1. K3Ta2PbO9 (space group P-3m1), V_O^0 (next to 1 Pb and 1 Ta), supercell of 30 atoms: r2SCAN meta-GGA electronic DOS in a window of about ±0.4 eV centered on the Fermi energy 0.001 states/eV per atom
2. Zr3Co2Ga4 (space group P-6), Ir_Co (next to 3 Ga and 6 Zr), substituted fraction x = 1/6: HSE06 hybrid DFT electronic DOS in a window of about ±0.4 eV centered on the Fermi energy 0.339 states/eV per atom